Calculated properties

[r²SCAN] tetragonal SnZrO4 (space group No. 109) (remark: without LO-TO splitting): ω_max(Γ) = 772 cm⁻¹